Crystal & Space group & System & Functional & Remark & γ_surf [J/m^2] \\
\hline
strontium chromium fluoride SrCrF6 & R-3m & (11-20)-oriented surface, 3.6 Å thick film & MS0 & doubtful: it includes the strain energy of another functional's geometry & 0.2 \\
(1 0 0) Sr4Sb2N surface & I4/mmm & 10.0 Å thick film & PBEsol & - & 0.7 \\
Lu-Cu-In compound Lu2Cu2In & P4/mbm & (1 0 0)-oriented surface, 7.2 Å thick film & PBEsol & - & 1.5 \\
InGeTe3 & P21/m & (010) surface, 10.6 Å film & PBEsol & - & 0.3 \\
indium titanium oxide In2Ti2O7 & C2/m & (1 1 0)-oriented surface, 10.4 Å thick film & WC & doubtful: it includes the strain energy of another functional's geometry & 1.0 \\
lead tin telluride PbSn5Te6 & C2/m & (0 1 0)-oriented surface, 20.1 Å thick film & PET-OMat-S (machine-learned potential) & - & 0.3 \\
(11-20) AlB3As4 surface & R3m & 8.7 Å thick film & r²SCAN & - & 0.9 \\
Fe-Ga compound Fe3Ga2 & R-3m & (11-20)-oriented surface, 4.0 Å thick film & HSE12 & doubtful: it includes the strain energy of another functional's geometry & 1.2 \\
Ca3Mg4Y2 & P-3m1 & (10-10) surface, 9.5 Å film & r²SCAN & - & 0.9 \\
Mo-Cr compound MoCr4 & I4/m & (1 0 0)-oriented surface, 12.9 Å thick film & PET-OMat-S (machine-learned potential) & - & 3.1 \\
Ti2Pt & I4/mmm & (100) surface, 6.3 Å film & PBEsol & - & 2.4 \\
CsPb2Cl5 & Immm & (100) surface, 10.8 Å film & r²SCAN & - & 0.2 \\